First-principles data

With PET-OMat-S (machine-learned potential), we obtain for tetragonal Al$_{5}$RhRu$_{4}$ (P4/mmm) a bulk modulus K of 194 GPa. Calculations on hexagonal C$_{2}$GaZnZr$_{4}$ (P$\bar{6}$m2) with PET-OMAD-S (machine-learned potential) yield a lowest zone-center optical phonon frequency (negative if imaginary) of 54.12 1/cm. Calculations on SrCaRh2Zn (Imm2) with PBEsol yield a bulk modulus K of 77 GPa. With PBEsol, we obtain for cubic AsRhZr (F$\bar{4}$3m) a m$_{h}$* (harmonic average over directions) of 0.366 m₀, a modulus of rigidity (Hill average) of 63.07 GPa, a Young's modulus (Voigt–Reuss–Hill average) of 167.6 GPa, an elastic stiffness constant C$_{11}$ of 229.3 GPa and an elastic stiffness constant C$_{12}$ of 129.8 GPa. With PBEsol+SOC, we obtain for CoPt (R-3m) (on the lattice of RhPt) a magnetic moment per atom of 1.04 μB/atom. Experiment gives unstrained CoPt (CuAu type, P4/mmm) a saturation moment per atom of 1 μB (0 K, ordered state). With PBEsol, we obtain for rhombohedral MnTa$_{2}$V$_{3}$ (R$\bar{3}$m) (remark: without LO-TO splitting) a highest Γ-point phonon frequency of 422 1/cm. With PBEsol+DMFT, we obtain for rhombohedral LaFeO3 (R-3c) (+2.4% biaxial strain in the (0001) plane, other dimensions held) a highest long-lived on-site d-electron moment in the paramagnetic (PM) phase of 4.675 Bohr magnetons and a maximum equal-time d-shell moment of 4.704 Bohr magnetons. With HSE06, we obtain for rhombohedral ClCsO$_{3}$ (R3m) (in the unit cell of CsO$_{3}$Br) a theoretical direct band gap of 7.341 eV. With LDA, we obtain for cubic Ca$_{3}$Zn (Pm$\bar{3}$m) (remark: doubtful) an average electron speed at the Fermi level of 2.370 10⁵ m/s. Calculations on tetragonal NbSc$_{2}$Zn (P4/mmm) with HSE06 yield a V/N of 19.8 A^3/atom. Calculations on orthorhombic Cl$_{2}$H$_{5}$N (Imm2) (8 GPa) with PET-OMat-S+D3(BJ) (machine-learned potential) (remark: without LO-TO splitting) yield a highest Γ-point phonon frequency of 3213 1/cm. Calculations on monoclinic Ca$_{2}$LaO$_{6}$Ta (C2/m) (under +3.38% shear between [100] and [010]) with AM05 yield a theoretical direct band gap of 3.619 eV.